compound & system & method & remark & result \\
\hline
Si2H6* + Cl* -> SiH3SiH2* + HCl* on Co/Si-terminated CoSi(100), Cl precoverage 8.5 per nm² & surface cell area 1.17 nm² & r2SCAN+rVV10//rev-vdW-DF2 & not checked against measurements; the surface itself rearranges; it may split as it lands; the layer rearranges into a higher form than its reference, and a lower one may exist; the slab's lower magnetic state isn't used & ΔE_rxn (species adsorbed separately) -0.03 eV \\
H2O* + O* → 2 OH* on Ir(211) with 9.1 O·nm⁻² preadsorbed & surface cell area 1.09 nm² & RPBE//rev-vdW-DF2 & not checked against measurements; the layer rearranges into a higher form than its reference, and a lower one may exist; the layer has a lower arrangement that the search missed; the search may have missed a lower arrangement of the layer & ΔE_rxn (species adsorbed separately) -0.02 eV \\
Ge(111) with one H bonded to every outermost Ge atom & etch step (*Ge)GeCl3 + H(g) → *Ge• + GeHCl3(g) (H• breaking the last Ge-Ge back bond), 1.25 nm² surface cell & rev-vdW-DF2//r2SCAN+rVV10 & not checked against measurements; its electronic state is in doubt & overall reaction energy, separated reactants to separated products -1.05 eV; energy of reaction from the isolated reactants to the adsorbed products, without desorption -1.32 eV; energy of the desorbed gaseous product relative to its adsorbed state 0.27 eV \\
reaction Al(CH3CH(CH2)CH3)2(dmap)* → Al(CH3CH(CH2)CH3)(dmap)* + CH3CH(CH2)CH3* on Al/Cu-terminated θ-CuAl2(101) & dmap: 1-dimethylamino-2-propoxide & r2SCAN+rVV10//rev-vdW-DF2 & this method puts whole depositions too far uphill & ΔE_rxn (species adsorbed separately) -0.67 eV \\
H loss from cyclo[CH2CH2CH2CH2CH2CH2CH2CH2]* to the surface, giving cyclo[CH2CH2CH2CH2CH2CH2CH2CH]* + H*, on Rh(100) & - & r2SCAN+rVV10//rev-vdW-DF2 & not checked against measurements & ΔE_rxn (species adsorbed separately) -0.12 eV \\
elementary step AlHI2* → AlHI* + I* on the Al/Cu-terminated η2-CuAl(001) surface, with cell axes ordered b < c < a & - & r2SCAN+rVV10//rev-vdW-DF2 & this method puts whole depositions too far uphill & ΔE_rxn (species adsorbed separately) -0.10 eV \\
O-transfer step from adsorbed CH3NC(CH3)(O)O to the Cu(111) surface, CH3NC(CH3)(O)O* → CH3NC(CH3)O* + O* & - & rev-vdW-DF2 & not checked against measurements & ΔE_rxn (species adsorbed separately) -1.14 eV \\
the reaction Ni(tmeda)Cl2* + AlCl2* → Ni(tmeda)Cl* + AlCl3* on Al-terminated Ni2Al3(10-11) & tmeda: tetramethylethylenediamine & r2SCAN+rVV10//rev-vdW-DF2 & this method puts whole depositions too far uphill & ΔE_rxn (species adsorbed separately) -0.82 eV \\
otherwise H-covered Si(110) & reaction Ge2H5* + H* → GeH2* + GeH4(g) (elimination from an adsorbed fragment; the group's GeH3 leaves with the other site's H, and its Ge atom bonds to that site) at two bonded surface atoms (Si-Ge2H5 and Si-H), 1.25 nm² cell & HSE06-D3(BJ)//r2SCAN+rVV10 with a CCSD(T) cluster correction & not checked against measurements & reaction energy to the separated products 1.98 eV; energy change to the adsorbed products, before desorption 1.78 eV; energy change on desorption of the product molecule (adsorbed → gas) 0.20 eV \\
Ru(cyclo[C(CH2CH2)CHCHCHCH])* dissociation on Al/Ru-terminated RuAl(110) (yielding Ru* + cyclo[C(CH2CH2)CHCHCHCH]*) & - & rev-vdW-DF2 & this method puts whole depositions too far uphill & ΔE_rxn (species adsorbed separately) 0.65 eV \\
dissociation of adsorbed cyclo[CH(SiI2)CHCHCHCH] into cyclo[CH(SiI)CHCHCHCH]* and I* on Co/Si-terminated CoSi2(110) & - & rev-vdW-DF2 & not checked against measurements & ΔE_rxn (species adsorbed separately) -0.12 eV \\
OH-covered wurtzite ZnO(0001) with 5.6 bridging OH groups per nm² & reaction OH* + HCOOH → O2CH* + H2O (surface group's replacement), 1.08 nm² surface cell & HSE06-D3(BJ)//r2SCAN+rVV10 & not checked against measurements; the polar slab has an unscreened field; the product isn't quite the equation's & reaction energy ΔE, separated reactants → separated products -1.09 eV; energy of reaction from isolated reactants to adsorbed products, before any product desorbs -2.22 eV; energy needed to release the adsorbed product into the gas phase 1.13 eV \\
amorphous TiO2 network & reaction Ti-O + HBr → Ti-Br + H-O of one molecule with one Ti-O bond, lowest of all such bonds tested & PBE0-D3(BJ) on r2SCAN+rVV10 geometries & the same calculation in r2SCAN+rVV10 missed its lab check on reaction energies; a learned potential made the glass; the search is unsure in glasses with a metal; the attacked bond doesn't fully break & reaction energy relative to the gas-phase molecule and the pristine glass (negative = exothermic) -0.62 eV \\
reaction Zr(CH3)2Cp2* → Zr(CH3)Cp2* + CH3* on Al-terminated D023-ZrAl3(110) & - & RPBE//rev-vdW-DF2 & this method puts whole depositions too far uphill & ΔE_rxn (species adsorbed separately) -0.49 eV \\
reaction Si3H8* → SiH3SiH2* + SiH3* on Si-terminated PtSi(011) (axes b < a < c) precovered with 3.8 CH3 per nm² & surface cell area 1.58 nm² & rev-vdW-DF2 & not checked against measurements & ΔE_rxn (species adsorbed separately) -1.46 eV \\
the reaction HCHO* → CH2* + O* on Ru(0001) precovered with 1.3 dmpd per nm² & 1.59 nm² cell, dmpd: 2,4-dimethylpentadienyl & optB88-vdW//rev-vdW-DF2 & not checked against measurements & ΔE_rxn (species adsorbed separately) -0.90 eV \\
surface dissociation of AlH(acac)* into AlH* and acac* on Al-terminated NiAl(100) & acac: acetylacetonate & RPBE//rev-vdW-DF2 & this method puts whole depositions too far uphill & ΔE_rxn (species adsorbed separately) -0.25 eV \\
organosilicate glass (SiCOH) with one methyl group to three Si (modelled as Si30C10O55H30) & reaction Si-CH3 + H2S → Si-SH + CH4 of one molecule with one Si-CH3 bond, mean over 3 typical bonds & r2SCAN+rVV10 & this method missed its lab check on reaction energies; the glass is a bond-switching model & reaction energy (relative to the gas-phase molecule and pristine glass, by-product in the gas phase, negative if exothermic) -0.62 eV \\
the reaction SiN(CH3)2* + H* → HN(CH3)2* + Si* on Ni/Si-terminated NiSi(010) (axes b < a < c) & - & RPBE//rev-vdW-DF2 & not checked against measurements & ΔE_rxn (species adsorbed separately) 0.10 eV \\
Si3H8(ads) → SiH3SiHSiH3(ads) + H(ads) on NbSi2(10-12) (Si termination, Si precoverage 13.7 nm⁻²) & surface cell area 1.53 nm² & r2SCAN+rVV10//rev-vdW-DF2 & not checked against measurements; the layer has a lower arrangement that the search missed & ΔE_rxn (species adsorbed separately) -1.18 eV \\
the reaction SiH4* + F* → SiH3* + HF* on Si-terminated tetragonal MoSi2(112) precovered with 16.9 F per nm² & 1.24 nm² cell & rev-vdW-DF2 & not checked against measurements; the surface itself rearranges; the layer rearranges into a higher form than its reference, and a lower one may exist; the layer has a lower arrangement that the search missed; may include a further rebuilding of the surface & ΔE_rxn (species adsorbed separately) 1.05 eV \\
a-Si3N4 (4.3 F nm⁻², 4.3 NH nm⁻²) & etch step (*N)2(*NH)SiF + HCl(g) → (*N)(*NH)SiClF + *NH (HCl breaking the Si-N back bond (to *N)), attack on the 1.80 Å bond of the Si with pre-reaction bonds to F (1.59 Å) and N (1.69, 1.80, 1.84 Å), in a cell of 1.16 nm² & rev-vdW-DF2//r2SCAN+rVV10 & not checked against measurements; a ligand bridges two atoms, which the equation doesn't show; its edge-sharing tetrahedra may be unusually reactive; one patch of a glass that a learned potential made; one site of one small amorphous model; the surface is metastable, as it has a lower form & reaction energy from separated reactants to product 0.35 eV \\
formation of SiCl* and Br* from adsorbed SiBrCl on (010)-oriented ScSi with Sc/Si surface termination (Miller indices for c < a < b) & - & RPBE//rev-vdW-DF2 & not checked against measurements; a bond is so stretched that an adsorbate may be little more than its pieces & ΔE_rxn (species adsorbed separately) -1.28 eV \\
amorphous Si2N2O surface bearing 1.7 NH2 groups, 3.4 OH groups and 3.4 NH groups per square nanometer & etch step (*N)(*O)2SiF + HCl(g) → (*N)(*O)SiClF + *OH (HCl breaking the Si-O back bond), at the reacting Si, whose initial neighbours F, O, O and N sit at 1.59, 1.62, 1.62 and 1.70 Å, with cleavage of the 1.62 Å bond, lateral cell area 1.18 nm² & RPBE//r2SCAN+rVV10 & not checked against measurements; its edge-sharing tetrahedra may be unusually reactive; one patch of a glass that a learned potential made; one site of one small amorphous model; the surface is metastable, as it has a lower form & reaction energy from separated reactants to product 0.63 eV \\